crystal; symmetry; system; method; incompressibility [GPa]; experiment
ordered Sr₀.₂₅Ca₀.₇₅Au; P3m1; -; r2SCAN meta-GGA; 31; -
Fe₂PtMn₃Ni₂; R3m; -; PET-OMat-S (machine-learned potential); 127; -
TiGa3; Pm-3m; on the lattice of TiAl3; GGA-PBEsol; 100; -
ordered PbGe₀.₄Sn₀.₆; Imm2; -; PET-MAD-S 1.6 (machine-learned potential); 40; -
Cd₂HgS₂Te; Imm2; -; Stillinger-Weber (force field); 55; -
Rh₂Ga₂Sn; P-3m1; -; HSE06 hybrid DFT; 150; -
MgTiIrAl; F-43m; -; DFT-LDA; 169; -
BaSrY₂O₅; P-1; P-1 ordering, 100% unlike pairs; SevenNet-l3i5+D3(BJ) (machine-learned potential); 103; -
Li2SnBr6; P-31m; -; rev-vdW-DF2; 15; -
ordered BaMg₀.₇₅Cd₀.₂₅; P4/mmm; -; r2SCAN meta-GGA; 18; -
VCd₃; Pm-3m; -; r2SCAN meta-GGA; 72; -
krypton; Fm-3m; -; HSE06+D3; 2; Kr (fcc, Fm-3m): bulk modulus 3.5 GPa
LiMgPtPb; F-43m; -; r2SCAN meta-GGA; 81; -
BaSrZn₆In; P-3m1; P-3m1 ordering, 100% unlike pairs; PET-OMat-S (machine-learned potential); 37; -
ordered MgS₀.₂₅Se₀.₅Te₀.₂₅; I-42m; -; PET-MAD-S 1.6 (machine-learned potential); 47; -
Ag₄SeO₅; I4/m; -; PET-OMAD-S (machine-learned potential); 125; -
Ti₂AuAg; Pmm2; -; MACE-MPA-0 (machine-learned potential); 121; -
Sc₂CrAg; P4/mmm; -; SevenNet-0 (machine-learned potential); 79; -
ordered Cd₀.₃₇₅Zn₀.₆₂₅S₀.₇₅Te₀.₂₅; P3m1; -; Stillinger-Weber (force field); 86; -
CaNi2GeSi; P4/nmm; on the lattice of CaPt2GeSi; GGA-PBEsol; 50; -
MgRh₂S₄; Fd-3m; -; vdW-DF2; 84; -
Au₄Ga₃Pb₃; P3m1; -; PET-OMAD-S (machine-learned potential); 71; -
W₈Re; I4/mmm; fixed Nb₈Re cell; r2SCAN meta-GGA; 203; -
Fe₇Ir₃PdNi₃; P4mm; -; PET-OMat-S (machine-learned potential); 189; -